DFT results

With transition-state theory on optB88-vdW//r2SCAN+rVV10, we obtain for the reaction SiMe3Cl → SiC2H6* + CH3* + Cl* (SiMe3Cl = chlorotrimethylsilane) on bare Ru(0001) slab (1.01 nm² cell, gas at 10 Pa) (remark: r2SCAN+rVV10 missed its lab check on sticking probabilities; other bonds change too; with estimated vibrations) a log10 of the net turnover frequency in s⁻¹ at 150 °C, neglecting competing reactions of 0.5, a log10 of the net turnover frequency in s⁻¹ at 250 °C, neglecting competing reactions of 0.4, a log10 of the net turnover frequency in s⁻¹ at 350 °C, neglecting competing reactions of 0.4 and a log10 of the net turnover frequency in s⁻¹ at 450 °C, neglecting competing reactions of -0.1.
With scalar-relativistic ωB97M-V, we obtain for an isolated system of one neutral xenon atom and one neutral barium atom (lowest electronic state found, relative to the separate atoms) (remark: not checked against measurements) a pair interaction energy at an interatomic distance of 0.35 Å of 10636.3 eV, a pair interaction energy at an interatomic distance of 0.4 Å of 7368.8 eV, a pair interaction energy at an interatomic distance of 0.45 Å of 5274.3 eV, a pair interaction energy at an interatomic distance of 0.5 Å of 3837.9 eV, a pair interaction energy at an interatomic distance of 0.6 Å of 2110.5 eV and a pair interaction energy at an interatomic distance of 0.7 Å of 1289.1 eV.
With HSE06 (partly with r2SCAN force constants) + T-matrix and Boltzmann transport, we obtain for P on the Zn site in B4 zinc oxide (charge +3, no free-carrier scattering, 1e20 defects/cm³) (remark: the same calculation in r2SCAN missed its lab check on dopants that give free carriers; the defect's scattering is probably a little low) an average phonon-defect scattering rate at 1.5 THz due to force-constant changes only of 16 ns⁻¹, an average phonon-defect scattering rate at 2 THz due to force-constant changes only of 190 ns⁻¹, an average phonon-defect scattering rate at 3 THz due to force-constant changes only of 130 ns⁻¹ and an average phonon-defect scattering rate at 4 THz due to force-constant changes only of 150 ns⁻¹.
With ωB97M-V//ωB97X-D3(BJ), we obtain for gaseous AuMe(CO) (name: carbonyl(methyl)gold) (remark: not checked against measurements) a VIE of 9.43 eV, an adiabatic IP of 9.13 eV, an EA_ad of 0.13 eV and a vertical electron detachment energy of the anion of 0.83 eV.